- YBiSe3 (space group P2_1/m): HSE06+SOC undoped conductivity over relaxation time (best conducting, 600 K) 0.00028 ×10¹⁸ per Ω m s, undoped conductivity over relaxation time (best conducting, 900 K) 0.012 ×10¹⁸ per Ω m s, undoped conductivity over relaxation time (second, 600 K) 0.00022 ×10¹⁸ per Ω m s, undoped conductivity over relaxation time (second, 900 K) 0.012 ×10¹⁸ per Ω m s, undoped conductivity over relaxation time (third, 600 K) 6.8e-05 ×10¹⁸ per Ω m s, undoped conductivity over relaxation time (third, 900 K) 0.0036 ×10¹⁸ per Ω m s